When the point defect V_Zr^{0} in ZrTa3C4 in No. 166 (cell size N_atoms = 32) is calculated with mBEEF, the electronic DOS in a window of about ±0.4 eV centered on the Fermi energy is 0.272 states/eV per atom.
When the point defect He_i^{0} in LaY5As6 in No. 12 (cell size N_atoms = 36) is calculated with r2SCAN, the electronic DOS in a window of about ±0.4 eV centered on the Fermi energy is 0.072 states/eV per atom.
We ran PBEsol on the point defect Ba_Ca in Sr5Ca2 in No. 12 (1 out of 8) and found that its electronic DOS in a window of about ±0.4 eV centered on the Fermi energy is 1.353 states/eV per atom.
When 1T-TiSe2 in P-3m1 is calculated with HSE06, the electronic DOS in a window of about ±0.4 eV centered on the Fermi energy is 0.162 states/eV per atom.
When W2VSe6 in No. 8 is calculated with vdW-DF2, the electronic DOS in a window of about ±0.4 eV centered on the Fermi energy is 0.408 states/eV per atom.
We ran r2SCAN on the point defect Ni_Co in CoPd5 in No. 155 (1 out of 4) and found that its electronic DOS in a window of about ±0.4 eV centered on the Fermi energy is 1.120 states/eV per atom, its spin polarization near the Fermi level is -41.70 %, its net spin magnetisation per cell is 13.88 μ_B and its maximum local spin moment is 2.357 μ_B.
When the point defect C_B in CrB-type manganese monoboride (x_C = 12.5%) is calculated with OFR2, the electronic DOS in a window of about ±0.4 eV centered on the Fermi energy is 0.483 states/eV per atom, the spin polarization near the Fermi level is 5.23 %, the net spin magnetisation per cell is 14.02 μ_B and the maximum local spin moment is 1.888 μ_B.
We ran HSE06 on the point defect V_Cu^{0} in TiRhCuAl in No. 216 (cell size N_atoms = 32) and found that its electronic DOS in a window of about ±0.4 eV centered on the Fermi energy is 0.583 states/eV per atom.
When A15 V3Al is calculated with r2SCAN+rVV10, the electronic DOS in a window of about ±0.4 eV centered on the Fermi energy is 1.211 states/eV per atom, the spin polarization near the Fermi level is -12.81 % and the maximum local spin moment is 0.441 μ_B.
When the point defect Ga_Al in Sr3HfAl2O9 in No. 164 (x_Ga = 25%) is calculated with mBEEF, the electronic DOS in a window of about ±0.4 eV centered on the Fermi energy is 0.600 states/eV per atom.
When the point defect V_Se^{0} (site 1 of 3) in TiSn3S5Se3 in No. 1 (cell size N_atoms = 24) is calculated with LDA, the electronic DOS in a window of about ±0.4 eV centered on the Fermi energy is 0.172 states/eV per atom.
When the point defect V_Y^{0} (site 3 of 3) in Y5S7 in No. 12 (cell size N_atoms = 36) is calculated with r2SCAN, the electronic DOS in a window of about ±0.4 eV centered on the Fermi energy is 0.002 states/eV per atom.
When Ag3Zn3Al in P63/m is calculated with LDA, the electronic DOS in a window of about ±0.4 eV centered on the Fermi energy is 0.237 states/eV per atom.
When CaZnIn in No. 157 is calculated with BEEF-vdW, the electronic DOS in a window of about ±0.4 eV centered on the Fermi energy is 0.581 states/eV per atom.
We ran LDA on the point defect Al_Ga^{0} in ordered In0.25Ga0.5Al0.25As in No. 12 (cell size N_atoms = 32) and found that its electronic DOS in a window of about ±0.4 eV centered on the Fermi energy is 0.386 states/eV per atom.
We ran r2SCAN on ZrRu2Sn in Fm-3m and found that its electronic DOS in a window of about ±0.4 eV centered on the Fermi energy is 0.198 states/eV per atom.
We ran HSE06 on the point defect V_Nb^{0} in Nb3Ni in No. 223 (cell size N_atoms = 32) and found that its electronic DOS in a window of about ±0.4 eV centered on the Fermi energy is 0.702 states/eV per atom.
When Ge substituting for As in CaCuAs in P63/mmc (1 in 8) is calculated with PBEsol, the electronic DOS in a window of about ±0.4 eV centered on the Fermi energy is 0.156 states/eV per atom.
When the point defect Se_S (site 3 of 6) in ordered SnS1.5Te0.5 in No. 156 (1 out of 18) is calculated with vdW-DF2, the electronic DOS in a window of about ±0.4 eV centered on the Fermi energy is 0.248 states/eV per atom.
We ran HSEsol on the point defect V_Ir^{0} (12-fold site) in HfIr6Si4 in No. 187 (cell size N_atoms = 33) and found that its electronic DOS in a window of about ±0.4 eV centered on the Fermi energy is 0.261 states/eV per atom.
We ran HISS on NbTi5C6 in P-3m1 and found that its electronic DOS in a window of about ±0.4 eV centered on the Fermi energy is 0.133 states/eV per atom.
We ran r2SCAN on the point defect Mn_Ti in C11b Ti2Pd (1 out of 18) and found that its electronic DOS in a window of about ±0.4 eV centered on the Fermi energy is 0.759 states/eV per atom, its spin polarization near the Fermi level is 5.63 % and its maximum local spin moment is 3.909 μ_B.
We ran rMS-RPBEl on Ti substituting for Hf in HfFe4Pt in F-43m (1 in 4) (remark: doubtful) and found that its electronic DOS in a window of about ±0.4 eV centered on the Fermi energy is 0.833 states/eV per atom, its spin polarization near the Fermi level is -28.34 %, its net spin magnetisation per cell is 33.09 μ_B and its maximum local spin moment is 2.148 μ_B.
When the point defect Nb_Sc in Sc2MoAl3 in No. 166 (1 out of 16) is calculated with GAM, the electronic DOS in a window of about ±0.4 eV centered on the Fermi energy is 0.717 states/eV per atom.